Computed values

| formula | space group | case | theory | remark | result | measured |
|---|---|---|---|---|---|---|
| orthorhombic AgAu3 | Cmmm | - | HISS | - | near-Fermi-level density of states (DOS, window half-width ≈ 0.4 eV) 0.217 states/eV per atom | - |
| Ni2B | Pnma | (001) surface, 12.5 Å film | r2SCAN+rVV10 | - | work function 4.99 eV | - |
| tetragonal Ru2MnMo2Ta | I4/mmm | - | HISS | - | near-Fermi-level density of states (DOS, window half-width ≈ 0.4 eV) 0.539 states/eV per atom | - |
| tetragonal HgAg2GeS4 | I-42m | point defect P_{S}, substitution level 1/16 | LDA | - | calculated E_gap (HOMO-LUMO) 0.000 eV | - |
| trigonal InSiTe3 | P-31m | point defect Re_{Si}, 16.7% Re doping | r2SCAN+rVV10 | - | lattice parameter a 7.087 Å; c-axis length 7.182 Å; average distance from the dopant site to its 4 nearest neighbors 2.478 Å; lattice volume change on a per-atom basis -0.124 % | - |
| cubic CaF2 | Fm-3m | - | HSE06 | - | calculated largest Eg near the Fermi energy 9.493 eV; calculated E_gap (HOMO-LUMO) 9.493 eV | band gap = 11.8 eV (indirect) |
| KPO2H2 | C2/c | neutral O vacancy, 24-atom cell | MN12-SX | - | calculated largest Eg near the Fermi energy 4.484 eV; calculated E_gap (HOMO-LUMO) 4.484 eV | - |
| cubic Rh4MgSe8 | F-43m | (001) slab, slab thickness = 15.6 Å | PBEsol | - | work function 5.34 eV | - |
| hexagonal FeSr3N3 | P63/m | neutral point defect V_{N}, relative to the pure elements, supercell of 28 atoms | HSE06 | doubtful: it includes the strain energy of another functional's geometry | E_form 1.53 eV | - |
| wurtz-stannite Cu2MgSiSe4 | - | - | r2SCAN | - | calculated largest Eg near the Fermi energy 1.342 eV; calculated E_gap (HOMO-LUMO) 1.342 eV | - |
| triclinic Al3Ru5Ta2 | P-1 | neutral point defect Al_{Ru} (site 2 of 3), 30-atom simulation cell | r2SCAN+SOC | - | near-Fermi-level density of states (DOS, window half-width ≈ 0.4 eV) 0.311 states/eV per atom | - |
| trigonal Al3P2As | P3m1 | point defect Ge_{As}, substitution level 1/4 | HSE06 | doubtful: a missing or small moment may come from starting with too little spin, or none | M_tot per cell 0.000 μB; largest atomic spin magnetic moment 0.000 μB | - |
| monoclinic In6P4AsSb | C2 | - | r2SCAN | - | calculated largest Eg near the Fermi energy 0.545 eV; calculated E_gap (HOMO-LUMO) 0.545 eV | - |
| InSnI3 | R-3 | - | MACE-MPA-0 (machine-learned potential) | - | volume 47.8 Å³/atom | - |
| tetragonal GaAlAuCuTa8 | P422 | - | PBEsol | - | calculated bandgap energy 0.00 eV | - |
| rhombohedral Cd2SrBa | R3m | - | PET-OMat-S (machine-learned potential) | doubtful: it relaxed to a cell whose proportions differ from the given one's by over 8% | volume 44.4 Å³/atom | - |
| orthorhombic Pd4Pt4WMo2Cr | Pmm2 | - | r2SCAN | - | net magnetic moment μ 0.21 μ_B/atom | - |
| tetragonal NbTi2CN2 | I4/mmm | - | PET-MAD-S 1.6 (machine-learned potential) | - | bulk modulus B 261 GPa | - |
| tetragonal RhTaZr2 | P4/mmm | (110) slab, slab thickness = 4.6 Å | LDA | doubtful: it includes the strain energy of another functional's geometry | surface energy σ 2.07 J m-2 | - |
| Mo3Ir | Pm-3n | Hf substituting for Mo, 16.7% Hf | HSE06 | - | near-Fermi-level density of states (DOS, window half-width ≈ 0.4 eV) 0.751 states/eV per atom | - |
| Ag5Cu6Al | Cm | neutral Cu vacancy (site 5 of 6), 36-atom cell, from the pure elements | r2SCAN+D3(BJ)-ATM | - | E_form 0.83 eV | - |
| tetragonal Zn4VTi | P4/mmm | (110) slab, slab thickness = 9.6 Å | PBEsol | doubtful | near-Fermi-level density of states (DOS, window half-width ≈ 0.2 eV) 0.610 states/eV per atom; spin polarization near the Fermi level -4.38 %; largest atomic spin magnetic moment 1.310 μB | - |
| monoclinic MoW2TaSe8 | Cm | point defect Te_{Se} (site 8 of 8), 3.12% Te doping | optB88-vdW | - | near-Fermi-level density of states (DOS, window half-width ≈ 0.4 eV) 0.262 states/eV per atom | - |
| orthorhombic Co5LaP3 | Cmcm | point defect As_{P} (6-fold site), substitution level 1/12 | r2SCAN+SOC | doubtful: it includes the strain energy of another functional's geometry | energy of substitution 0.80 eV | - |